Computed values

r2SCAN predicts that MgYPdAg [F-43m] has an EPC constant λ of 0.801 and an electronic mean free path ℓ at 300 K of 4.396 nm. PET-OMat-S (machine-learned potential) predicts that TiAgCu4 [F-43m] has a ΔEf of -0.04 eV atom⁻¹. PBEsol predicts that PdInAu2Sn2 [R3m] has a V/N of 22.1 Å3/atom. PET-MAD-S 1.6 (machine-learned potential) gives Cs4AuHCl2 [P2/m] (under uniaxial strain of +0.5% in the [010] direction) an E(ε) − E(0) of 0.042 meV/atom and an axial stress under uniaxial loading (tensile positive) of 0.064 GPa. PBEsol gives ZnInAsSe [R3m] a G_VRH of 26.06 GPa, a Young's modulus (Voigt–Reuss–Hill average) of 67.93 GPa, a C11 of 97.85 GPa, a C12 of 39.95 GPa, a C13 of 34.25 GPa and a C33 of 105.9 GPa. LDA gives Zn4Te3Se [Amm2] an electron band mass of 0.09 m_0. AM05 gives SrTiF5 [C2/c] a net spin moment of 0.14 Bohr magnetons per atom. r2SCAN gives SrGaSn3 [I4mm] (remark: without LO-TO splitting) a highest-frequency Γ mode without LO–TO splitting of 184 1/cm. r2SCAN predicts that BaMg2PtSi [I4mm] has a ρλ figure of merit for c-axis transport of 13.37 10⁻¹⁶ Ω m². MN15-L predicts that HgSiAsH [P3m1] has an electron band mass of 0.25 m_0. PET-OMat-S+D3(BJ) (machine-learned potential) gives CdHg5S4Se2 [P1] a G_VRH of 15.22 GPa, a Young's modulus (Voigt–Reuss–Hill average) of 38.83 GPa, a max. Γ phonon freq. (computed cell) of 334.2 1/cm, an E_mix (ref. Hg3S2Se and Cd3S2Se, both C2) of 2.816 meV/atom, a Hill-averaged Poisson ratio of 0.276 and an aggregate compressional wave velocity VP of 2.480 km/s. PBEsol gives InAl3N3P [Amm2] (cell parameters taken from GaAl3N3P) (remark: without LO-TO splitting) a highest-frequency Γ mode without LO–TO splitting of 624 1/cm. PBEsol gives Cu2Ni2AsP [P4mm] a ΔEf of -0.22 eV atom⁻¹. HISS gives BaSe2S [P-42_1m] (uniaxial ε_[100] = -3%, ε⊥ = 0) a calculated minimum direct energy gap of 2.383 eV. PBEsol predicts that Zr3Nb3C4 [C2] has a ΔEf of -0.64 eV atom⁻¹. PBEsol gives Zn2OS [I-42d] an electron band mass of 0.15 m_0. MACE-MPA-0 (machine-learned potential) predicts that SrSc2HfO6 [R3] has a bulk modulus K of 136 GPa. HSE06 gives RuNiGe [P4/nmm] a ΔEf of -0.27 eV atom⁻¹. PBEsol predicts that LiGeP [P3m1] has a ΔEf of -0.30 eV atom⁻¹. PBEsol predicts that Ta4NiPd5 [Cmmm] has a V/N of 15.2 Å3/atom. r2SCAN predicts that SrLuAuS3 [Cmcm] has a length of lattice vector a of 3.972 Å, a unit-cell edge length b of 13.21 Å, a unit cell dimension c of 10.19 Å, a density of 6.899 g cm⁻³, a mean NN distance of 2.597 Å and an average nearest-neighbor distance around Au (CN = 4) of 2.507 Å. PBEsol predicts that CdHgZn2Se4 [Cm] (under uniaxial strain of +2% in the [100] direction) (remark: without LO-TO splitting) has a highest-frequency Γ mode without LO–TO splitting of 210 1/cm. r2SCAN+SOC predicts that Nb4VCrC2N4 [Cm] ((100)-plane biaxial strain: -3%) has a DOS near EF (about ±0.4 eV) of 0.340 states/eV per atom, an E(ε) − E(0) of 43.28 meV/atom and an average of the two in-plane principal stresses (tension taken as positive) of -23.58 GPa. HSE06 gives nickel thiogallate [C2/m] (under uniaxial strain of -3% in the [010] direction) a largest local magnetic moment (spin contribution) of 1.547 μB.